W₃Nb in #10 was studied in PBE, where its Nb-site bond length averaged over the 8 nearest neighbours equals 2.780 Å.